With HSE06 ΔSCF on r2SCAN geometries, we obtain for a Ga atom (with a share of the trapped electrons; neighbours O at 1.84, 1.97 and 1.98 Å; nearest metal In at 2.93 Å; 1.61 Å from the defect) at an O vacancy (charge 0; the missing O was bonded to 1 In, 1 Ga and 1 Zn; nearest metals Ga at 1.6 Å, In at 2.4 Å, Zn at 2.5 Å, Zn at 2.8 Å and In at 3.0 Å) in amorphous InGaZnO4 (cooled at 270 K/ps) (remark: not checked against measurements; a learned potential made the glass; it may ionize in a larger cell) a core-level Ga 2p binding-energy shift (relative to its element's mean in the defect-free film) of -1.01 eV.